Calculated properties

MgO, Ag-on-Mg substitution, charge +2, spin 1/2, about D4h symmetry, nucleus: Mg with 6 O at 2.04 to 2.11 Å, 4.28 Å from the atom with the most spin, mean of 2 alike; PBEsol on HSE06 geometries; magnesium-25 quadrupole coupling constant eQV_zz/h 0.20 MHz; spin density integrated over the atom's Voronoi cell 0.009 electrons
4H-SiC (P63mc), Mg on Si's site next to vanadium (V, which isn't a vacancy) on Si's site, 4H polytype, charge -2, spin 1/2, on the quasi-cubic site of Si and the quasi-cubic site of Si, about C1 symmetry, nucleus: Mg with 4 C at 2.08 to 2.11 Å, part of the defect, 3.04 Å from the atom with the most spin; PBEsol on HSE06 geometries; magnesium-25 quadrupole coupling constant eQV_zz/h 4.71 MHz; spin density integrated over the atom's Voronoi cell -0.002 electrons
GaP, defect pair of an O-on-P substitution and a Mg-on-Ga substitution, charge -1, spin 1/2, about Cs symmetry, nucleus: Mg with 1 O at 2.00 Å and 3 P at 2.53 to 2.54 Å, part of the defect, 3.41 Å from the atom with the most spin; PBEsol on HSE06 geometries; magnesium-25 quadrupole coupling constant eQV_zz/h -9.11 MHz; spin density integrated over the atom's Voronoi cell 0.040 electrons
monoclinic HfO2, defect pair of a Ta-on-Hf substitution and a Mg-on-Hf substitution, charge -2, spin 1/2, about C1 symmetry, nucleus: Mg with 6 O at 2.04 to 2.26 Å, part of the defect, 3.15 Å from the atom with the most spin; r²SCAN on HSE06 geometries; magnesium-25 quadrupole coupling constant eQV_zz/h 3.28 MHz; spin density integrated over the atom's Voronoi cell 0.001 electrons
C (Fd-3m), Ge on C's site next to Mg on C's site, charge +1, spin 1/2, about Cs symmetry, nucleus: Mg with 9 C at 1.83 to 2.12 Å and 1 Ge at 2.25 Å, part of the defect, 1.86 Å from the atom with the most spin; PBEsol on HSE06 geometries; magnesium-25 quadrupole coupling constant eQV_zz/h -11.2 MHz; spin density integrated over the atom's Voronoi cell 0.027 electrons
β-Ga2O3 (C2/m), defect pair of a Si-on-Ga substitution and a Mg-on-Ga substitution, charge +1, spin 1/2, on the Ga site with 4 O at a mean 1.84 Å and the Ga site with 6 O at a mean 2.00 Å, about C1 symmetry, nucleus: Mg with 6 O at 2.00 to 2.14 Å, part of the defect, 2.14 Å from the atom with the most spin; HSE06 hybrid DFT (remark: the sign means little, as η is near 1); magnesium-25 quadrupole coupling constant eQV_zz/h 4.81 MHz; EFG asymmetry parameter η 0.96